Relaxed structures from a DFT study of an O vacancy near the interface of amorphous ZrO2 on amorphous Al2O3

They can include metastable forms and reference structures, such as a clean host or a free molecule. Learned potentials proposed many of the starting structures, and made any amorphous part.

A periodic cell (Al104O315Zr80, charge +1, net moment 1 μB), relaxed in HSE06:
499
Lattice="11 11 0 -11 11 0 0 0 23.5601" pbc="T T T"
Al 3.285 7.13 0.1
O 0.709 15.508 0.15
Al 3.287 18.137 0.089
O 0.706 4.503 0.172
Zr 0.015 6.544 0.204
Zr 0.029 17.556 0.172
Zr 1.088 9.458 0.392
Zr -6.353 13.25 0.428
Zr 4.618 13.226 0.432
Zr 1.093 20.465 0.37
O -1.402 3.078 0.521
O -3.913 7.236 0.523
O 7.087 7.217 0.546
O -1.393 14.094 0.521
O 3.754 5.41 0.556
O -8.719 11.145 0.572
O 2.288 11.137 0.594
O 3.74 16.414 0.558
Zr -2.875 12.778 0.782
Zr 8.113 12.793 0.783
Zr -2.999 8.924 1.039
Zr 8.027 8.879 1.003
Zr -6.535 9.991 1.046
O -0.935 19.271 1.043
O -0.938 8.276 1.06
Zr 4.445 9.976 1.066
O 1.651 7.56 1.289
O -2.417 10.923 1.347
O 1.633 18.566 1.273
O -6.636 7.767 1.438
O 8.546 10.939 1.405
O 4.351 7.759 1.46
O -3.59 4.981 1.596
O -3.581 15.973 1.616
O 0.852 1.95 1.679
O 6.292 9.78 1.71
O 0.855 12.951 1.669
O -4.709 9.817 1.754
Zr -5.661 5.793 1.902
Zr 5.35 5.782 1.914
O 4.341 12.047 2.004
O -6.689 12.06 1.981
O -6.013 14.658 2.034
O 4.987 14.658 2.005
O -0.809 5.821 2.111
O -0.777 16.857 2.109
Zr -0.001 3.809 2.188
Zr -0.009 14.813 2.157
O 0.712 9.845 2.375
O 0.724 20.821 2.365
O -4.09 12.593 2.471
O 6.965 12.634 2.599
O 3.29 9.838 2.745
O -7.704 9.86 2.69
Zr -8.944 11.577 2.757
Zr 2.064 11.598 2.764
Zr -0.353 19.06 3.046
O 1.597 4.329 3.122
Zr -0.424 8.15 3.069
O 8.479 8.94 3.086
O -2.532 8.959 3.11
O 1.59 15.323 3.094
Zr 2.945 7.896 3.274
Zr 7.43 10.768 3.324
Zr 2.985 18.938 3.277
Zr -2.713 5.351 3.377
O 3.908 6.104 3.387
O -4.348 6.701 3.39
O 6.643 6.694 3.393
Zr -2.715 16.352 3.409
O 3.931 17.148 3.389
Zr -3.598 10.812 3.451
O -1.524 3.59 3.58
Zr -5.806 13.328 3.57
Zr 5.164 13.407 3.601
O -1.513 14.618 3.565
O 1.175 7.192 3.932
O 1.264 18.079 3.903
O -1.899 11.767 4.078
O -7.71 12.546 4.113
O 3.275 12.617 4.105
O -4.043 14.928 4.222
O 6.958 14.965 4.226
O 8.974 11.68 4.303
O -1.635 6.971 4.386
O -4.972 9.559 4.447
O -1.608 17.977 4.381
O 6.11 9.651 4.47
O -10.034 11.726 4.468
O 0.969 11.762 4.458
Zr 2.754 4.88 4.625
Zr 2.647 16.001 4.601
O 4.404 14.941 4.699
O -6.538 14.8 4.785
Zr -3.557 7.985 4.865
Zr 7.473 7.955 4.888
O -0.058 19.978 4.934
O -0.195 9.002 4.989
O -4.424 12.358 4.954
Zr -2.647 13.49 4.972
Zr 8.333 13.518 5.036
O 3.474 8.319 5.213
O -7.538 8.442 5.168
O 6.399 12.589 5.232
Zr 10.416 10.821 5.542
Zr -0.651 10.894 5.503
O -2.611 9.81 5.618
O 1.811 3.359 5.668
O -3.509 6.042 5.75
O 8.58 9.519 5.735
O 1.815 14.424 5.67
O -3.462 16.994 5.726
Zr -0.057 7.154 5.997
Zr -8.657 12.389 5.962
Zr 2.311 12.433 5.951
Zr -5.09 15.697 6.034
Zr 5.824 15.786 5.99
O 1.644 5.904 6.069
Zr 4.793 9.506 6.116
Zr -0.084 18.178 6.066
Zr -6.207 9.51 6.163
O 1.627 16.972 6.162
O -0.956 1.989 6.286
O -0.775 5.196 6.294
O 4.11 11.449 6.293
O -1.093 12.87 6.275
O -0.758 16.213 6.252
O 4.213 5.867 6.391
O -6.812 11.498 6.353
O 4.179 16.946 6.48
O 6.484 8.373 6.647
O -3.258 3.518 6.701
O -4.483 8.393 6.662
O -3.293 14.476 6.675
O -9.701 10.877 6.787
O 1.246 10.911 6.76
Zr 0.744 4.138 7.194
O 4.848 14.314 7.201
Zr 0.766 15.184 7.235
O 1.135 8.117 7.371
Zr 5.764 12.494 7.383
O -6.058 14.32 7.357
Zr -2.501 5.301 7.51
Zr 2.956 6.952 7.468
Zr -2.428 16.211 7.545
O 1.103 19.136 7.453
O -1.578 7.323 7.641
Zr -3.202 9.796 7.575
Zr 7.807 9.767 7.569
O -1.125 10.484 7.572
O 9.942 10.521 7.604
O 7.799 11.863 7.616
Zr -5.322 12.459 7.714
Zr 2.89 17.953 7.666
O -1.558 18.239 7.701
O 1.599 2.351 7.946
O 3.774 8.774 7.942
O 5.81 10.438 7.87
O -3.279 11.892 7.851
O 1.544 13.344 7.93
O -4.572 5.3 7.989
O -7.234 8.779 7.993
O -5.196 10.372 7.984
O -4.503 16.318 8.024
Zr -1.415 1.646 8.252
Zr -1.467 12.718 8.316
O -0.966 14.722 8.259
O -0.954 3.764 8.439
Zr 0.678 9.89 8.383
O 1.577 5.552 8.462
Zr 0.755 20.909 8.482
O 1.557 16.517 8.554
O 3.986 12.092 8.889
O -6.968 12.044 8.969
Zr 5.092 15.265 9.025
O 6.173 13.473 9.203
Zr -5.81 15.34 9.173
O 4.057 6.168 9.426
O 8.395 9.3 9.44
O -4.815 13.54 9.449
O 0.033 0.787 9.548
O -2.417 5.612 9.54
O -2.651 9.267 9.47
Zr 4.309 10.152 9.456
O 4.101 17.098 9.46
Zr -6.677 10.059 9.598
O -0.088 11.758 9.552
O -2.321 16.508 9.598
O 3.272 3.699 9.73
O 2.143 10.476 9.727
O -8.787 10.476 9.827
Zr -8.742 12.835 9.812
Zr 2.255 12.807 9.765
O 3.166 14.673 9.792
Zr -1.542 7.472 9.854
Zr -1.529 18.444 9.876
O 0.082 8.704 9.995
O 0.054 19.746 10.047
O -2.019 2.199 10.143
O 5.715 8.576 10.108
O -5.234 8.545 10.229
O -1.976 13.396 10.242
Zr 2.156 5.349 10.341
O 2.283 18.426 10.342
Zr 2.133 16.365 10.492
O 0.911 3.74 10.617
Zr -1.417 4.097 10.604
O 2.277 7.404 10.631
O 5.875 11.004 10.613
O -5.171 11.02 10.752
O 0.706 14.911 10.768
O -0.4 6.049 11.045
Zr -1.508 15.26 11.009
Zr -6.544 7.294 11.122
Zr 4.382 7.506 11.065
Zr 7.297 9.64 11.134
Zr 5.603 12.918 11.075
O 5.558 15.057 11.075
Zr -3.713 9.647 11.186
Zr -5.369 12.96 11.302
O -0.491 17.232 11.265
O 3.647 9.359 11.377
O 3.698 12.602 11.449
O -5.561 15.089 11.353
O -2.803 18.722 11.372
Zr -0.781 0.933 11.49
O -7.342 9.143 11.476
Zr 1.539 9.115 11.51
Zr -0.821 11.981 11.5
O -7.302 12.678 11.504
O -2.524 7.864 11.572
Zr 1.553 19.972 11.585
O 1.282 12.542 11.745
O 1.3 1.493 11.79
O 8.263 11.344 11.923
O -2.772 11.379 11.951
O -2.794 4.46 12.127
O 3.34 5.75 12.23
O -4.839 6.558 12.215
O 3.245 16.918 12.213
O -0.76 2.869 12.275
Al -4.514 4.823 12.297
O 5.864 6.682 12.288
O -0.056 10.195 12.257
O -0.03 21.152 12.284
Al 0.946 3.28 12.364
Al 0.863 14.297 12.442
O -0.818 13.764 12.494
Al 5.005 5.18 12.637
O -2.653 15.743 12.601
Al -0.322 6.333 12.792
Al -8.271 12.228 12.947
Al 2.713 12.28 12.916
O 6.463 13.085 12.911
O 0.948 7.574 13.013
Al -0.271 17.467 13.034
Al -3.473 18.267 12.988
Al -3.438 7.344 13.067
O -4.005 9.087 13.141
O 7.049 9.073 13.063
O -4.506 13.096 13.129
O 1.185 18.534 13.072
O 0.852 4.987 13.169
O 0.62 15.906 13.322
O 2.123 10.415 13.377
O -8.878 10.471 13.437
Al 8.109 12.319 13.507
O 2.241 2.944 13.563
Al 2.337 6.572 13.595
Al -2.892 12.179 13.621
O 2.223 13.981 13.552
O -1.931 6.301 13.666
O -6.74 11.608 13.812
O 4.194 11.675 13.83
O 9.863 11.79 13.812
Al 2.724 17.584 13.81
O -1.838 17.961 13.841
O 3.519 7.925 13.918
O -1.182 11.658 13.932
Al -2.617 4.53 14.124
O -4.402 4.578 14.06
O -7.425 8.159 14.143
Al 0.331 10.623 14.056
Al -10.669 10.669 14.062
Al -2.797 15.266 14.278
O -2.353 2.806 14.446
O 4.811 5.306 14.38
Al -7.4 9.986 14.447
Al 3.62 9.963 14.357
Al 5.617 12.507 14.369
Al -5.35 12.362 14.515
O -2.423 13.622 14.632
Al 6.876 9.633 14.719
O 7.007 11.419 14.678
O 4.407 16.814 14.664
O 6.769 7.158 14.755
O -3.97 11.287 14.774
Al 1.623 4.061 14.89
O -4.215 7.374 14.907
Al 4.95 7.392 14.923
Al -4.131 9.502 14.871
Al 1.536 15.094 14.893
O 0.933 12.148 15.017
O 0.891 1.186 15.089
Al -0.752 2.119 15.064
O 5.177 9.308 15.082
Al -0.73 13.047 15.112
O 2.191 5.769 15.202
Al -6.11 7.478 15.193
Al 5.388 15.546 15.336
O 1.995 16.819 15.29
O -0.119 3.843 15.408
O -0.117 9.589 15.407
O -0.181 20.629 15.399
O -5.824 9.436 15.463
O -0.14 14.746 15.529
Al -5.352 15.299 15.489
O 5.241 13.716 15.621
O 8.219 9.118 15.742
Al -2.604 18.222 15.684
O -5.698 13.571 15.762
O -2.51 16.156 15.85
O -2.716 9.114 15.867
O 3.151 10.736 15.941
O -2.552 5.186 15.952
O -7.849 10.823 15.98
Al -2.757 7.258 16.083
O 2.437 3.149 16.2
Al 2.228 12.295 16.201
O 2.416 14.141 16.177
Al -8.796 12.313 16.257
O -0.974 7.031 16.368
O -0.922 18.015 16.36
Al 9.298 10.365 16.51
O 9.649 12.189 16.456
Al -0.713 5.165 16.589
O 4.371 7.08 16.578
Al -1.654 10.381 16.582
O -1.23 12.166 16.57
Al -0.68 16.16 16.596
Al 0.099 8.407 16.692
Al 0.074 19.433 16.695
O -6.732 7.256 16.851
Al 2.413 6.224 16.952
Al 2.345 17.244 17.023
O -5.107 15.82 17.143
O 5.85 15.851 17.066
Al -6.663 10.262 17.246
O 1.692 7.872 17.338
Al 4.233 10.313 17.297
Al 5.537 13.32 17.396
O 1.638 18.899 17.366
Al -3.361 4.659 17.497
O 0.805 5.459 17.467
O 7.266 13.823 17.526
Al -3.299 15.879 17.549
O 0.781 16.454 17.546
O -3.55 17.939 17.502
O -3.648 7.071 17.644
Al -5.38 13.278 17.552
O -3.677 13.858 17.637
O 7.992 10.964 17.723
O 5.36 11.618 17.689
Al 8.535 12.627 17.714
Al 5.677 7.455 17.754
O -0.619 9.631 17.826
O -2.94 10.993 17.813
O -5.584 11.588 17.754
Al -2.393 12.668 17.772
O -0.666 20.675 17.803
O 5.494 9.195 17.903
O 2.527 12.47 17.918
Al 2.574 3.35 17.992
Al -5.4 7.529 17.976
O -8.48 12.513 17.959
Al 2.539 14.333 17.973
O -1.37 4.372 18.098
O 3.235 5.121 18.099
O -1.439 15.462 18.1
O 3.204 16.105 18.111
O -5.495 9.233 18.163
O 2.905 10.027 18.444
O -8.054 10.056 18.413
O 4.423 14.096 18.598
Al 4.927 4.931 18.692
Al 6.71 10.288 18.703
O -6.563 14.102 18.657
Al 4.91 15.908 18.659
Al -4.222 10.303 18.802
Al 2.087 8.589 18.92
Al 2.114 19.639 18.904
O 1.177 3.517 19.126
O 1.13 14.482 19.11
Al 0.179 5.015 19.169
O -3.379 5.08 19.24
O 5.346 6.591 19.247
Al 0.172 16.014 19.212
O -1.878 2.019 19.297
O -3.39 16.143 19.326
O -5.697 6.525 19.353
Al -3.014 6.959 19.439
Al -0.336 10.331 19.435
O -1.785 13.06 19.354
Al -3.029 18.004 19.409
Al -0.335 21.364 19.408
O 7.499 8.867 19.526
Al -8.351 11.488 19.482
Al 2.628 11.479 19.488
O -3.405 8.865 19.616
O -1.29 6.853 19.66
O -10.186 11.637 19.736
O 0.819 11.603 19.739
O -1.313 17.959 19.673
Al -2.187 3.803 19.763
Al -2.214 14.839 19.773
O 0.652 8.944 19.879
O 0.671 19.992 19.857
O 1.109 6.215 20.159
O 3.033 7.886 20.188
O 6.643 11.378 20.236
O 1.096 17.231 20.177
O 3.035 18.901 20.18
O -4.321 11.409 20.284
Al 0.952 2.308 20.405
Al 0.92 13.28 20.389
O -8.296 12.984 20.504
O 2.69 12.992 20.47
O 5.303 15.404 20.468
O -5.724 15.471 20.477
Al -0.027 7.505 20.632
O 9.402 10.744 20.55
O -1.575 10.754 20.578
Al -7.074 14.205 20.626
Al 3.926 14.192 20.617
Al -0.017 18.556 20.614
O -0.74 4.179 20.731
Al 8.206 12.233 20.67
Al -2.751 12.258 20.689
O -0.758 15.232 20.733
O -7.277 10.623 20.767
O 3.702 10.616 20.763
Al 2.671 6.287 21.033
O -3.231 14.007 20.986
O 7.783 13.995 21
Al 2.673 17.3 21.021
O -3.764 6.984 21.14
O -3.765 18.049 21.132
Al -5.293 6.074 21.173
Al 5.735 6.12 21.155
Al -3.78 8.733 21.33
Al 7.208 8.787 21.273
O 2.929 4.51 21.376
Al -7.053 8.866 21.396
Al 3.938 8.854 21.402
Al -5.747 11.274 21.449
Al 5.233 11.263 21.446
O 2.944 15.516 21.36
O -5.964 13.235 21.614
O 5.025 13.2 21.61
O -5.365 9.368 21.7
O 5.622 9.38 21.685
Al 6.352 14.443 21.825
Al -4.641 14.473 21.83
O -6.69 6.94 21.941
O 4.316 6.945 21.934
O 0.434 2.401 22.125
O 0.416 13.4 22.108
O 0.038 8.021 22.333
Al -1.516 10.621 22.334
Al 9.488 10.622 22.303
O 0.062 19.057 22.321
O -2.547 12.03 22.463
O 8.424 12.008 22.462
O -4.572 16.091 22.541
Al -0.668 3.843 22.564
O -4.596 5.058 22.559
O -2.651 9.29 22.577
O 8.339 9.299 22.552
Al -0.67 14.854 22.558
O 1.936 6.343 22.688
O 1.94 17.347 22.677
O -1.597 5.486 22.949
O -1.595 16.496 22.957
Al 2.475 4.543 23.148
O -7.898 8.924 23.056
O 3.1 8.918 23.068
O 0.038 10.931 23.066
Al 2.476 15.546 23.133
O 0.012 21.934 23.074
O 5.039 11.333 23.233
O -5.926 11.356 23.229
O 2.751 13.769 23.447
Al 1.263 1.547 23.51
O 2.764 2.777 23.468
Al -3.269 5.699 23.526
Al 1.245 12.531 23.501
O -4.428 13.728 23.488
O 6.549 13.691 23.497
Al -3.258 16.682 23.546

A periodic cell (Al104O315Zr80), relaxed in HSE06:
499
Lattice="11 11 0 -11 11 0 0 0 23.5601" pbc="T T T"
Al 3.301 7.122 0.084
O 0.712 15.499 0.146
Al 3.286 18.132 0.089
O 0.71 4.503 0.171
Zr 0.023 6.546 0.196
Zr 0.034 17.546 0.171
Zr 1.096 9.454 0.39
Zr -6.352 13.249 0.429
Zr 4.621 13.219 0.431
Zr 1.096 20.459 0.375
O -1.399 3.078 0.523
O -3.91 7.234 0.528
O 7.101 7.217 0.537
O -1.387 14.083 0.514
O 3.759 5.401 0.551
O -8.72 11.142 0.575
O 2.293 11.134 0.589
O 3.742 16.41 0.559
Zr -2.875 12.773 0.776
Zr 8.115 12.795 0.788
Zr -2.991 8.92 1.042
Zr 8.039 8.871 1.014
Zr -6.53 9.987 1.044
O -0.932 8.27 1.059
Zr 4.454 9.968 1.057
O -0.922 19.265 1.051
O 1.654 7.554 1.286
O 1.644 18.56 1.264
O -6.632 7.762 1.437
O -2.418 10.921 1.357
O 8.55 10.939 1.407
O 4.36 7.748 1.452
O -3.586 4.979 1.601
O -3.578 15.971 1.616
O 0.854 1.95 1.684
O 6.299 9.772 1.708
O 0.857 12.943 1.668
O -4.706 9.811 1.752
Zr -5.659 5.788 1.902
Zr 5.351 5.773 1.915
O 4.351 12.041 2.003
O -6.69 12.062 1.983
O -6.01 14.656 2.036
O 4.989 14.654 2.007
O -0.797 5.826 2.116
O -0.768 16.849 2.112
Zr 0.005 3.813 2.193
Zr -0.01 14.807 2.154
O 0.719 9.833 2.376
O 0.735 20.811 2.371
O -4.091 12.592 2.467
O 6.972 12.636 2.605
O 3.293 9.833 2.725
O -7.695 9.861 2.689
Zr -8.939 11.575 2.761
Zr 2.066 11.589 2.763
O 1.598 4.325 3.136
Zr -0.416 8.128 3.071
O 8.488 8.939 3.092
O -2.526 8.953 3.111
O 1.59 15.315 3.093
Zr -0.338 19.044 3.055
Zr 2.948 7.89 3.26
Zr 7.431 10.767 3.32
Zr 3 18.937 3.277
Zr -2.715 5.347 3.387
O 3.912 6.096 3.386
O -4.344 6.699 3.393
O 6.65 6.693 3.39
Zr -3.594 10.812 3.446
Zr -2.717 16.346 3.413
O 3.939 17.143 3.392
O -1.523 3.585 3.581
Zr -5.804 13.329 3.576
Zr 5.162 13.408 3.606
O -1.513 14.61 3.564
O 1.187 7.171 3.936
O 1.286 18.065 3.887
O -1.896 11.759 4.082
O -7.707 12.543 4.119
O 3.273 12.616 4.1
O -4.044 14.926 4.226
O 6.958 14.964 4.234
O 8.97 11.666 4.316
O -1.632 6.963 4.391
O -4.965 9.56 4.449
O -1.601 17.969 4.382
O 6.127 9.653 4.476
O -10.032 11.72 4.471
O 0.972 11.751 4.46
Zr 2.753 4.889 4.64
Zr 2.638 16.006 4.598
O 4.4 14.941 4.702
O -6.54 14.803 4.793
Zr -3.554 7.986 4.869
Zr 7.48 7.953 4.892
O -4.419 12.354 4.948
O -0.043 19.966 4.938
O -0.185 8.989 4.99
Zr -2.644 13.485 4.979
Zr 8.333 13.51 5.041
O 3.485 8.338 5.173
O -7.53 8.447 5.167
O 6.395 12.593 5.236
Zr -0.649 10.883 5.508
O -2.601 9.798 5.625
Zr 10.42 10.811 5.551
O 1.816 3.361 5.678
O 1.816 14.425 5.67
O -3.46 16.992 5.728
O -3.508 6.04 5.754
O 8.6 9.492 5.755
Zr -0.054 7.15 6.015
Zr -8.658 12.388 5.97
Zr 2.31 12.428 5.952
Zr -5.091 15.699 6.047
Zr 5.82 15.785 5.998
O 1.649 5.9 6.101
Zr 4.793 9.495 6.115
Zr -0.099 18.182 6.095
Zr -6.203 9.515 6.171
O 1.623 16.979 6.165
O -0.956 1.974 6.29
O -0.764 5.187 6.304
O 4.111 11.44 6.279
O -1.091 12.861 6.275
O -0.759 16.214 6.26
O 4.212 5.878 6.401
O -6.814 11.504 6.367
O 4.18 16.949 6.485
O 6.486 8.365 6.648
O -3.24 3.513 6.706
O -4.482 8.394 6.666
O -3.293 14.476 6.679
O -9.706 10.875 6.792
O 1.248 10.904 6.766
Zr 0.757 4.135 7.218
O 4.853 14.31 7.205
Zr 0.768 15.183 7.238
O 1.144 8.107 7.386
Zr 5.752 12.48 7.389
O -6.048 14.328 7.375
Zr -2.495 5.297 7.512
Zr 2.954 6.93 7.516
O 1.105 19.139 7.465
O -1.565 7.313 7.643
Zr -3.2 9.796 7.582
Zr 7.805 9.757 7.58
O -1.122 10.475 7.577
O 9.941 10.521 7.616
O 7.791 11.854 7.615
Zr -2.425 16.207 7.558
Zr -5.318 12.466 7.739
Zr 2.891 17.954 7.673
O -1.555 18.24 7.714
O 3.779 8.76 7.939
O 5.807 10.426 7.872
O -3.274 11.89 7.859
O 1.543 13.342 7.926
O 1.615 2.345 7.954
O -4.568 5.291 7.992
O -7.231 8.78 7.995
O -5.194 10.375 7.987
O -4.498 16.324 8.031
Zr -1.426 1.642 8.255
Zr -1.455 12.711 8.326
O -0.965 14.719 8.259
O -0.943 3.755 8.45
Zr 0.682 9.885 8.394
O 1.593 5.531 8.502
Zr 0.754 20.911 8.496
O 1.563 16.514 8.556
O 3.97 12.066 8.861
O -6.946 12.056 8.995
Zr 5.096 15.256 9.035
O 6.161 13.459 9.21
Zr -5.79 15.346 9.202
O 4.074 6.159 9.438
O -2.41 5.606 9.542
O -2.654 9.248 9.468
O 8.385 9.302 9.453
Zr 4.31 10.133 9.462
O -0.066 11.745 9.545
O -4.793 13.555 9.464
O 4.106 17.095 9.468
O 0.027 0.793 9.556
Zr -6.674 10.062 9.608
O -2.321 16.515 9.606
O 3.296 3.691 9.747
O 2.152 10.451 9.739
O -8.784 10.494 9.819
Zr -8.753 12.828 9.832
Zr 2.267 12.799 9.76
O 3.174 14.667 9.785
Zr -1.537 7.463 9.87
Zr -1.541 18.445 9.906
O 0.088 8.691 10
O -2.035 2.196 10.144
O 5.725 8.563 10.113
O 0.05 19.747 10.055
O -5.243 8.546 10.229
O -1.958 13.373 10.24
O 2.28 18.425 10.341
Zr 2.186 5.328 10.387
Zr 2.142 16.362 10.495
O 0.933 3.717 10.63
Zr -1.417 4.091 10.613
O 2.295 7.388 10.623
O 5.871 11.003 10.597
O -5.17 11.02 10.757
O 0.725 14.912 10.769
Zr -1.496 15.25 11.024
O -0.396 6.037 11.062
Zr -6.545 7.299 11.128
Zr 4.406 7.481 11.082
Zr 5.631 12.914 11.1
O 5.567 15.049 11.084
Zr -3.71 9.648 11.19
Zr 7.283 9.649 11.154
Zr -5.408 12.97 11.299
O -0.498 17.24 11.277
O 3.66 9.33 11.39
O 3.724 12.597 11.441
O -5.577 15.101 11.4
O -2.796 18.763 11.418
Zr -0.795 0.924 11.497
O -7.355 9.144 11.478
Zr 1.55 9.101 11.517
Zr -0.809 11.967 11.501
O -7.337 12.662 11.511
O -2.522 7.862 11.579
Zr 1.539 19.953 11.607
O 1.309 12.534 11.725
O 1.279 1.473 11.814
O -2.747 11.344 11.938
O 8.249 11.346 11.935
O -2.792 4.459 12.127
O -4.835 6.561 12.214
O 3.243 16.921 12.216
O -0.771 2.856 12.272
Al -4.509 4.829 12.301
O 3.385 5.779 12.272
O 5.897 6.69 12.323
O -0.044 10.18 12.256
O -0.043 21.142 12.292
Al 0.939 3.255 12.378
Al 0.884 14.288 12.439
O -0.782 13.734 12.489
O -2.584 15.712 12.587
Al 5.086 5.183 12.762
Al -0.293 6.313 12.812
Al 2.728 12.271 12.907
O 6.467 13.076 12.939
O 0.992 7.548 13.019
Al -8.284 12.216 12.966
Al -3.495 18.326 13.031
Al -3.434 7.344 13.076
O -4.011 9.086 13.143
O 6.966 9.116 13.091
O -4.506 13.018 13.08
Al -0.307 17.446 13.054
O 1.162 18.523 13.081
O 0.837 4.941 13.179
O 0.63 15.899 13.319
O 2.12 10.426 13.365
O -8.889 10.457 13.445
Al 8.102 12.3 13.537
O 2.242 13.974 13.546
O 2.242 2.935 13.575
Al 2.41 6.612 13.646
Al -2.898 12.163 13.611
O -1.918 6.296 13.671
O -6.749 11.602 13.816
O 4.206 11.654 13.822
O 9.857 11.783 13.823
Al 2.714 17.578 13.815
O -1.195 11.641 13.922
O -1.875 17.985 13.859
O 3.529 8.017 13.995
Al -2.61 4.53 14.135
O -4.394 4.588 14.062
O -7.433 8.156 14.142
Al 0.33 10.633 14.058
Al 0.325 21.665 14.069
Al -3.04 15.238 14.248
Al 3.591 9.969 14.381
Al 5.617 12.485 14.393
O -2.355 2.802 14.454
O 4.661 5.513 14.492
Al -7.405 9.984 14.454
Al -5.36 12.38 14.51
O -2.438 13.629 14.583
O 7.006 11.4 14.705
O 4.405 16.814 14.659
O 6.729 7.291 14.818
Al 6.84 9.596 14.792
O -3.982 11.292 14.784
Al 1.6 4.081 14.884
O -4.215 7.37 14.907
Al -4.139 9.512 14.872
Al 1.529 15.087 14.892
Al 4.902 7.365 15.016
O 0.91 12.166 15.002
O 0.886 1.187 15.087
Al -0.756 2.12 15.074
Al -0.762 13.071 15.08
O 2.123 5.805 15.227
Al -6.114 7.477 15.194
O 5.128 9.4 15.291
Al 5.388 15.549 15.331
O 1.991 16.816 15.292
O -0.138 3.848 15.419
O -0.12 9.589 15.402
Al -5.344 15.347 15.382
O -0.174 20.631 15.409
O -5.831 9.433 15.463
O -0.133 14.737 15.534
O 5.24 13.728 15.608
O -5.763 13.587 15.74
Al -2.611 18.211 15.718
O 8.233 9.126 15.774
O -2.721 9.116 15.861
O 3.085 10.753 15.931
O -2.513 16.163 15.856
O -2.557 5.189 15.96
O -7.859 10.826 15.982
Al -2.764 7.263 16.088
O 2.4 3.166 16.206
Al 2.199 12.303 16.2
O 2.42 14.149 16.173
Al -8.798 12.326 16.252
O -0.984 7.036 16.378
O -0.921 18.015 16.369
Al 9.306 10.369 16.524
O -1.255 12.176 16.544
O 9.648 12.192 16.468
Al -0.721 5.171 16.601
Al -1.662 10.392 16.569
Al -0.71 16.139 16.584
O 4.318 7.137 16.68
Al 0.089 8.415 16.695
Al 0.072 19.429 16.698
O -6.725 7.257 16.852
Al 2.39 6.233 16.982
Al 2.317 17.23 17.027
O -5.137 15.82 17.112
O 5.85 15.856 17.063
Al 4.311 10.244 17.165
Al -6.667 10.272 17.245
O 1.67 7.878 17.346
Al 5.526 13.312 17.377
O 1.635 18.891 17.372
Al -3.366 4.653 17.502
O 0.787 5.462 17.493
Al -5.409 13.301 17.505
O 7.257 13.822 17.531
Al -3.328 15.844 17.519
O 0.763 16.439 17.541
O -3.559 17.947 17.527
O -3.652 7.084 17.65
O 5.351 11.612 17.595
O -3.696 13.858 17.612
O -5.596 11.605 17.748
Al 8.53 12.63 17.724
Al 5.678 7.459 17.805
O -0.629 9.646 17.82
O -2.951 10.993 17.802
O 8.01 10.963 17.754
Al -2.412 12.671 17.752
O -0.656 20.674 17.812
O 2.491 12.489 17.914
Al 2.558 3.356 17.994
Al -5.404 7.537 17.979
O 5.537 9.191 17.979
O -8.491 12.515 17.957
Al 2.522 14.338 17.969
O -1.381 4.369 18.106
O 3.214 5.124 18.123
O -1.44 15.429 18.103
O 3.198 16.105 18.112
O -5.502 9.243 18.166
O 2.977 10.022 18.395
O -8.058 10.053 18.413
O 4.424 14.094 18.593
Al 4.907 15.909 18.649
Al 4.923 4.923 18.673
Al 6.757 10.255 18.742
O -6.58 14.102 18.652
Al -4.227 10.31 18.799
Al 2.122 8.617 18.899
Al 2.114 19.634 18.906
O 1.164 3.508 19.138
O 1.132 14.489 19.131
Al 0.172 5.01 19.185
O -3.382 5.088 19.243
Al 0.149 16.014 19.211
O -1.879 2.027 19.305
O 5.342 6.571 19.277
O -1.805 13.045 19.339
O -3.398 16.124 19.305
O -5.704 6.525 19.353
Al -3.013 6.968 19.439
Al -0.323 10.334 19.426
Al 2.665 11.468 19.441
Al -3.007 17.973 19.406
Al -0.332 21.357 19.416
Al -8.347 11.486 19.477
O -3.412 8.871 19.619
O 7.565 8.851 19.563
O -1.291 6.872 19.668
O -10.179 11.625 19.744
O 0.847 11.588 19.734
O -1.287 17.902 19.665
Al -2.193 3.809 19.768
Al -2.218 14.825 19.759
O 0.674 8.95 19.859
O 0.668 19.98 19.862
O 1.104 6.205 20.174
O 3.035 7.881 20.179
O 6.648 11.38 20.233
O 1.108 17.217 20.175
O 3.035 18.899 20.183
O -4.321 11.401 20.289
Al 0.958 2.295 20.41
Al 0.956 13.26 20.384
O -8.292 12.976 20.505
O 2.719 12.972 20.456
O -5.712 15.449 20.474
O 5.313 15.401 20.464
Al -0.011 7.518 20.621
O -1.562 10.75 20.575
O 9.411 10.755 20.56
Al -7.067 14.197 20.612
Al 3.941 14.184 20.602
Al -0.007 18.536 20.613
O -0.751 4.191 20.74
Al 8.21 12.237 20.676
Al -2.75 12.25 20.685
O -0.775 15.229 20.737
O -7.274 10.617 20.766
O 3.714 10.601 20.752
Al 2.676 6.281 21.022
O -3.227 13.998 20.989
O 7.787 13.998 21.01
Al 2.682 17.289 21.017
Al 5.738 6.102 21.145
O -3.766 6.988 21.141
O -3.749 18.016 21.135
Al -5.29 6.072 21.168
Al -3.781 8.736 21.333
Al 7.226 8.752 21.296
O 2.938 4.504 21.37
Al 3.95 8.847 21.39
Al -7.052 8.862 21.397
Al 5.238 11.255 21.439
O 2.958 15.505 21.36
Al -5.748 11.273 21.451
O -5.966 13.225 21.614
O 5.034 13.197 21.611
O -5.365 9.365 21.713
O 5.638 9.366 21.679
Al 6.353 14.444 21.829
Al -4.642 14.464 21.823
O -6.688 6.935 21.941
O 4.322 6.938 21.93
O 0.432 2.399 22.126
O 0.431 13.393 22.098
O 0.053 8.03 22.328
Al -1.507 10.614 22.328
Al 9.488 10.623 22.311
O 0.059 19.042 22.319
O -2.544 12.019 22.461
O 8.419 12.005 22.469
Al -0.668 14.845 22.547
O -4.579 16.08 22.548
Al -0.668 3.845 22.566
O -4.594 5.06 22.561
O -2.645 9.286 22.578
O 8.353 9.291 22.563
O 1.944 6.339 22.684
O 1.944 17.337 22.672
O -1.595 5.49 22.957
O -1.592 16.49 22.963
Al 2.478 4.539 23.141
O -7.897 8.921 23.056
O 3.111 8.912 23.062
O 0.039 10.929 23.072
Al 2.481 15.538 23.129
O 0.013 21.93 23.082
O 5.046 11.326 23.226
O -5.926 11.355 23.232
Al 1.262 1.545 23.515
O 2.762 2.773 23.469
Al -3.267 5.699 23.53
Al 1.248 12.526 23.499
O -4.428 13.72 23.485
O 6.551 13.692 23.503
O 2.755 13.763 23.45
Al -3.258 16.675 23.541
